DD-RSH-CAM predicts that P on In's site in In3AlAs4 in P-43m (an ordered alloy) has a distance from the P atom to its nearest neighbour, As (charge +2) of 2.37 Å and a displacement of the P atom from the lattice site (charge +2) of 0.02 Å.
ωB97M-V//ωB97X-D3(BJ) predicts that the removal of one chlorine atom from an isolated PO₂Cl molecule to leave PO₂ (remark: not checked against measurements) has a bond dissociation energy at 0 K of 3.49 eV.
DD-PBE0 gives hydrogen interstitial in a-Ga₂O₃ (180-atom sample no. 1, Fermi level at the conduction band minimum, against ½H2) (remark: a learned potential made the glass; the activation energy is too high, to judge by measurements) a lowest formation energy plus long-range migration barrier (charge +1) of 1.83 eV.
transition-state theory on PBEsol with r²SCAN+rVV10's prefactor predicts that a single Ru adatom at an A step (with a square microfacet) of Ag(111) (remark: the same calculation in r2SCAN+rVV10 missed its lab check on barriers; the adatom is metastable, as it's lower once it enters or rearranges the surface; the prefactor is assumed, and may be tenfold off; only a scale, as the barrier is under 3 kT) has a rate per path of descending the step by exchange (25 °C) of 2.6e+11 s⁻¹, a rate per path of descending the step by exchange (100 °C) of 3.4e+11 s⁻¹, a rate per path of descending the step by exchange (250 °C) of 4.7e+11 s⁻¹ and a rate per path of descending the step by exchange (400 °C) of 5.6e+11 s⁻¹.
HSE06 predicts that a Li-on-Zr substitution (Li(Zr)) in baddeleyite (ZrO₂) (in its lowest form at each charge) (remark: a doubtful state; not checked against measurements) has a transition level above valence band (0/-1) of 1.58 eV, a pressure coefficient of the transition level's height above the valence band (0/-1) of -13 meV/GPa and a pressure coefficient of the transition level's depth below the conduction band (0/-1) of 10 meV/GPa.
ωB97M-V/SMD//B3LYP-D4 predicts that the aqueous cleavage of the Sn-O bond of Sn(OH)3-OIn(OH)2(H2O) (a cluster model of an oxide of In, Ga, Zn or Sn, such as IGZO or ITO) by HF with H3O⁺ (3 further explicit waters, etchant at 1 mol/L, its parts already together, a path on which the metal first binds the new group) (remark: this method missed its lab check; includes the metal's uptake of water; the metal may hold too few waters; forms with a further bridge, which can be much lower, were left out) has an electronic energy of the reactant complex relative to the separated reactants of -238.8 kJ/mol, an electronic energy of the first transition state relative to the separated reactants (Sn-F forms) of -216.4 kJ/mol, an electronic energy of the intermediate relative to the separated reactants (with the bond whole and a new group other than water on the metal) of -270.0 kJ/mol, an electronic energy of the second transition state relative to the separated reactants (Sn-O breaks) of -213.3 kJ/mol and an electronic energy of the product complex relative to the separated reactants of -232.9 kJ/mol.
r²SCAN ΔSCF on r²SCAN+rVV10 geometries gives an F atom (bonded to I, and to Cu of the surface; F-I 2.13 Å, F-surface Cu 2.12 Å; one of 2 alike) of intact adsorbed IF5 on adsorbate-free Cu (111) facet (coverage 1.14 per nm²) (remark: its lab check passed, but had no case like this; partly dissociated, with a bond stretched by over 18%) a core-level F 1s binding energy (from the Fermi level, calibrated to one measured line) of 683.27 eV.
PBEsol predicts that wurtzite GaN with Ca on 8.33% of the cation sites and Ge on 8.33% of the cation sites (stress-free, one quasi-random Ga40Ca4Ge4N48 cell, lowest unconstrained path found for polarization reversal in 48 formula units) (remark: not checked against measurements) has a switching barrier of 88.1 meV per formula unit.